Calculated properties

Within RPBE//rev-vdW-DF2, NH2* on Ru(0001) with C5H5 preadsorbed at 1.3 nm⁻² (A = 1.59 nm²) (remark: the same calculation in rev-vdW-DF2 missed its lab check on clean surfaces; the clean surface's cell may differ in width) is found to have an adsorption energy difference from the bare surface (positive if weaker) of 0.08 eV. O adatom on Mo(110) already carrying 1.7 C6H6 species/nm² (A = 1.75 nm²) was studied in rev-vdW-DF2 (remark: this method missed its lab check on clean surfaces; the clean surface's cell may differ in width), where its adsorption energy difference from the bare surface (positive if weaker) equals -0.04 eV. Within RPBE//rev-vdW-DF2, HCl on the (111) surface of rhodium precovered with 7.0 chlorine atoms per nm² (A = 1.01 nm²) (remark: the same calculation in rev-vdW-DF2 missed its lab check on clean surfaces; it binds differently on the clean surface) is found to have an adsorption energy difference from the bare surface (positive if weaker) of -0.10 eV. Within optB88-vdW//rev-vdW-DF2, Al(C2H5)3 on Al/Ni-terminated NiAl(110) with preadsorbed Cp (3.0 nm⁻²) (A = 1.64 nm²) (remark: the same calculation in rev-vdW-DF2 missed its lab check on clean surfaces; the clean surface's cell may differ in width; it binds differently on the clean surface) is found to have an adsorption energy difference from the bare surface (positive if weaker) of 0.13 eV.